DFT results

compound & space group & functional & result \\
\hline
RbYbZrF7 & Cmcm & r2SCAN & field gradient Vzz (Rb) -4.49 ×10²¹ V/m²; field gradient's asymmetry (Rb) 0.57; quadrupole coupling size (Rb) 14.5 MHz; highest NQR line (Rb) 7.62 MHz; field gradient Vzz (Zr) -2.13 ×10²¹ V/m²; field gradient's asymmetry (Zr) 0.14 \\
RbLiTlF5 & C2/c & r2SCAN shifted to the HSE06 gap & refractive index at 589 nm (at 13° from c) 1.47; refractive index at 589 nm (at 37° from a) 1.49; refractive index at 589 nm (along b) 1.49 \\
PbAcO2Cl & I4mm & r2SCAN+rVV10 & mean Bader charge (Pb) 1.29 e; mean Bader charge (Ac) 2.23 e; mean Bader charge (O) -1.35 e; mean Bader charge (Cl) -0.83 e \\
CrMoSe4 & P-6m2 & r2SCAN+rVV10 & shear modulus 22.7 GPa; Young's modulus 57.9 GPa; Poisson ratio 0.27; density 6.23 g/cm³; hydrostatic bulk modulus 31.7 GPa; universal anisotropy index 6.6 \\
Ca2MgSn9 & P4/mmm & r2SCAN & volume 26 Å³ per atom \\
Y2Pt3CuGa4 & P-4m2 & r2SCAN & mean Bader charge (Y) 1.84 e; mean Bader charge (Pt) -1.59 e; mean Bader charge (Cu) -0.18 e; mean Bader charge (Ga) 0.32 e \\
La5RhSe4 & I4/mmm & r2SCAN+rVV10 & electrons per atom (filled shells, La 5d) 2.0; band centre from the Fermi level (filled shells, La 5d) -3.03 eV; electrons per atom (filled shells, La 4f) 0.2; band centre from the Fermi level (filled shells, La 4f) -2.37 eV; electrons per atom (filled shells, Rh 4d) 8.3; band centre from the Fermi level (filled shells, Rh 4d) -2.56 eV \\
SrMnFeP2 & I-4m2 & r2SCAN & magnetisation 0.12 T; spin polarisation at Fermi level 85 % \\